We ran r²SCAN on YbNiB4 (space group Pbam) and found that its average QTAIM atomic volume of Yb is 12.3 Å^3, its average QTAIM atomic volume of Ni is 9.8 Å^3 and its average QTAIM atomic volume of B is 8.4 Å^3.
When Y3Pd (space group Pnma) is calculated with r²SCAN, the ρλ along the worst axis is 41.8 ×10⁻¹⁶ Ω m² and the spin polarization P of the electric current is -10 %.
We ran r²SCAN on the 121Sb Mössbauer spectrum of SbP5O14 (space group Pnma) and found that its Sb isomer shift δ (vs. InSb) is -12.78 mm/s, its Mössbauer quadrupole coupling of antimony is -2.24 mm/s, its main component Vzz of the EFG tensor at Sb is 5.10 ×10²¹ V/m² and its Sb quadrupolar asymmetry parameter ηQ is 0.29.
We ran r²SCAN on YZr2Nb (space group P4/mmm) and found that its main component Vzz of the EFG tensor at Nb is 5.23 ×10²¹ V/m², its Nb quadrupolar asymmetry parameter ηQ is 0.00, its absolute value of the nuclear quadrupole coupling constant of niobium is 40.5 MHz and its highest nuclear quadrupole resonance frequency of niobium is 6.75 MHz.